Calculated properties

[HSE06 hybrid DFT] SnLa6Ge (P4/mmm, No. 123), neutral La vacancy defect (next to 8 La and 4 Sn), 32-atom supercell, referenced to the pure elements (remark: doubtful: it includes the strain energy of another functional's geometry): formation energy = 1.17 eV
[r2SCAN meta-GGA] ZrCu2Te3 (C2/m, No. 12), Bi-on-Te substitution (next to 2 Cu and 2 Zr), 1 in every 12 substituted: substitution energy = 1.77 eV
[HSE06 hybrid DFT] Ti2ZrC3 (I4/mmm, No. 139): theoretical band gap = 0.00 eV
[r2SCAN meta-GGA] HfO2 (C2/m), (001) surface, 8.1 Å film: electron affinity = 3.58 eV; vs experiment: HfO2 (phase not stated): electron affinity 2.7 eV
[HSE12s] Ba5Ag3 (Fmmm): density of states within about 0.4 eV of the Fermi level = 0.859 states/eV per atom
[SOGGA] MnSc2MgO6 (R-3, No. 148), Cu-on-Mg substitution, 1 in every 4 substituted: net spin moment of the cell = 13 μB, largest spin moment on one atom = 2.703 μB
[HSE06+D3(BJ)] ZrSSe (P3m1), As substituting for Se (site 4 of 4), 8.33% As: theoretical widest gap near the Fermi level = 0.212 eV, theoretical gap between filled and empty levels = 0.000 eV; vs experiment: ZrSSe (P-3m1): band gap 1.46 eV (single crystal, n-type, approximate)
[r2SCAN meta-GGA] SnZrScC (P-3m1, No. 164), neutral Sn vacancy defect, periodic cell with 32 atoms: density of states within about 0.4 eV of the Fermi level = 0.404 states/eV per atom
[HSE06 hybrid DFT] (010) Sn2Pb5S7 surface (P-1, No. 2), 13.0 Å thick film: theoretical band gap = 1.35 eV
[r2SCAN meta-GGA] (100) In3Y4Mg surface (I4/mmm, No. 139), 13.1 Å thick film: surface energy = 1.00 J/m²
[r2SCAN meta-GGA] BaCa3Pd8 (P3m1), La substituting for Ca (next to 4 Ca and 12 Pd), 1 in 9: density of states within about 0.4 eV of the Fermi level = 0.353 states/eV per atom
[HSE06 hybrid DFT] Sc6As2PSb2Bi (C2/m, No. 12): density of states within about 0.4 eV of the Fermi level = 0.139 states/eV per atom
[vdW-DF3-opt1] ε1-Cu3Ge (remark: doubtful: it includes the strain energy of another functional's geometry): formation energy = 0.00 eV per atom
[HSE06 hybrid DFT] HgP2 (P43212), (001) surface, 4.9 Å film: electron affinity = 3.26 eV
[WC] MnRbCsI6 (F-43m, No. 216): volume = 36.8 Å³ per atom
[r2SCAN+rVV10] Ca2PbBr6 (P-31m): electron effective mass = 0.72 electron masses